DFT results

ZnTiO3(10−14) with a Sn(100) overlayer / r2SCAN+rVV10 with HSE06 band edges / n-type Schottky barrier: 0.91 eV
orthorhombic YFeO3(100) covered by cubic CoSi2(110) / r2SCAN+rVV10 with HSE06 band edges (remark: this method failed a lab check: a barrier's change between two metals on one substrate) / n-type Schottky barrier: 1.07 eV / p-type Schottky barrier: 2.56 eV
orthorhombic GeS(100) covered by hexagonal Tc(10-10) / r2SCAN+rVV10 with HSE06 band edges (remark: this method failed a lab check: a barrier's change between two metals on one substrate) / n-type Schottky barrier: 0.63 eV / p-type Schottky barrier: 1.06 eV
La5Si3 on Si(111), with Au segregated at the interface / r2SCAN with HSE06 band edges (remark: this method failed its lab check) / n-type Schottky barrier: 0.43 eV / p-type Schottky barrier: 0.69 eV
BaO-terminated BaSnO3(001) with a Pt(111) overlayer / r2SCAN+rVV10 with HSE06 band edges / n-type Schottky barrier: 0.66 eV
La2O3(0001) with a NiAl(110) overlayer / r2SCAN+rVV10 with HSE06 band edges / n-type Schottky barrier: 1.87 eV
tetragonal Ga2AsP(001) [zincblende (100)] covered by orthorhombic SrRuO3(010) / r2SCAN+rVV10 with HSE06 band edges (remark: this method failed a lab check: a barrier's change between two metals on one substrate) / n-type Schottky barrier: 0.84 eV / p-type Schottky barrier: 0.92 eV
ReSi on Si(110), with segregated Zr / r2SCAN with HSE06 band edges (remark: this method failed its lab check) / n-type Schottky barrier: 0.56 eV / p-type Schottky barrier: 0.56 eV
Pt3Si on AlGaAs2(001) / r2SCAN with HSE06 band edges (remark: this method failed its lab check) / n-type Schottky barrier: 0.81 eV / p-type Schottky barrier: 0.92 eV
TiAl2 on AlGaN2(000-1) / r2SCAN with HSE06 band edges (remark: this method failed its lab check) / n-type Schottky barrier: 1.20 eV / p-type Schottky barrier: 2.99 eV
W on ZnSe(001) / r2SCAN with HSE06 band edges (remark: this method failed a lab check: a barrier's change between two contacts on one III–V crystal; this method failed a lab check: a barrier's change between two nitrides or other such compounds on Si or Ge) / n-type Schottky barrier: 1.44 eV / p-type Schottky barrier: 0.85 eV
Pm-3m ScAl3(100) on Fm-3m CaTe(100) / r2SCAN+rVV10 with HSE06 band edges (remark: this method failed a lab check: a barrier's change between two metals on one substrate) / n-type Schottky barrier: 0.42 eV / p-type Schottky barrier: 1.61 eV